HSE06+SOC gives conduction-band electrons in Sr3Ga3Ge2SbO14 (space group P321, trigonal) a maximum PF/τ at room temperature of 2.6 ×10¹⁰ W/(m K² s), a maximum PF/τ at 600 K of 7.1 ×10¹⁰ W/(m K² s) and a maximum PF/τ at 900 K of 13 ×10¹⁰ W/(m K² s).